Calculated properties

Q: What does r2SCAN give for the cubic Li23Sr6 (100) surface in Fm-3m (top layer 4 Li, then 4 Li and Sr)?
A: The work function is 2.98 eV.

Q: What does r2SCAN give for the rhombohedral CaNi12B6 (10-11) surface in R-3m (top layer half a plane of Ca, then 2 Ni)?
A: The work function is 3.87 eV.

Q: What does r2SCAN give for the (001) surface of La5Zn2Sn in I4/mcm (ending in 2 La over LaZn2)?
A: The work function is 2.65 eV.

Task: estimate the r2SCAN result for the orthorhombic Mn3Ta2S8 (010) surface in Pbam (top layer S, then Mn and S).
Answer: work function 5.31 eV

Q: What does r2SCAN give for the (001) surface of Sc5NiPd4 in P4/mmm (ending in Sc over Ni)?
A: The work function is 3.48 eV.

Q: What does r2SCAN give for the orthorhombic Nb4V2Si5 (110) surface in Ibam (top layer Si, then Si and Si)?
A: The work function is 4.97 eV.

Q: What does r2SCAN give for the monoclinic CaWB3 (100) surface in P2_1/m (top layer B, then B)?
A: The work function is 3.51 eV.

Task: estimate the r2SCAN result for the antiperovskite Fe3PtN (100) surface (top layer FePt, then Fe2N).
Answer: work function 4.82 eV

Q: What does r2SCAN give for the tetragonal Ta5Sb4 (100) surface in I4/m (top layer Sb, then Ta)?
A: The work function is 4.75 eV.

Task: estimate the r2SCAN result for the rhombohedral Sr6Nb7O21 (21-31) surface in R-3 (top layer Sr6O7, then Nb7O14).
Answer: work function 1.07 eV

Q: What does r2SCAN give for the (010) surface of CaSn in Cmcm (ending in Ca over Sn)?
A: The work function is 2.42 eV.

Q: What does r2SCAN give for the 1H-CaAlSi (10-11) surface (top layer Al, then Ca)?
A: The work function is 3.88 eV.

Q: What does r2SCAN give for the cubic RbOs2O6 (210) surface in Fd-3m (top layer RbO2, then O and Os2O2)?
A: The work function is 5.11 eV.

Task: estimate the r2SCAN result for the orthorhombic CaLaPdAu (011) surface in Amm2 (top layer Ca, then Pd).
Answer: work function 2.49 eV

Task: estimate the r2SCAN result for the tetragonal GdNi4P2 (211) surface in P4_2/mnm (top layer Ni, then NiP).
Answer: work function 4.06 eV

Q: What does r2SCAN give for the (001) surface of Ca4InGe4 in C2/c (ending in half a plane of In over Ca)?
A: The work function is 2.62 eV.

Task: estimate the r2SCAN result for the tetragonal Ba3Gd2O7 (001) surface in I4/mmm (top layer O, then Ba).
Answer: work function 4.07 eV

Task: estimate the r2SCAN result for the tetragonal Ca2Pt7AlP3 (001) surface in I-4m2 (top layer P, then 2 Pt).
Answer: work function 5.24 eV

Q: What does r2SCAN give for the (100) surface of LaAsO in P21/m (ending in La over O)?
A: The work function is 2.77 eV.

Q: What does r2SCAN give for the trigonal Ba3Sc2TaO9 (0001) surface in P-3m1 (top layer Sc, then BaO3)?
A: The work function is 1.51 eV.

Q: What does r2SCAN give for the 4H-germanium (0001) surface (top layer Ge, then Ge, pattern: 2 of 2 that end so)?
A: The work function is 4.84 eV.
Measurements on Ge (Fd-3m) find a work function of 5.02 eV (photoemission).

Task: estimate the r2SCAN result for the (0001) surface of Cr6C2N in P-31m (ending in 2 Cr over Cr).
Answer: work function 4.90 eV

Task: estimate the r2SCAN result for the (001) surface of ZrIn3 in I4/mmm (ending in In over Zr).
Answer: work function 3.86 eV

Task: estimate the r2SCAN result for the hexagonal Ti5Ga3 (10-10) surface in P6_3/mcm (top layer Ga, then Ti).
Answer: work function 4.85 eV